{"formula": "2H-CSi", "case": "starting prototype: wurtzite", "xc": "GGA-PBEsol", "energy relative to the R3m structure [meV/atom]": 2.28}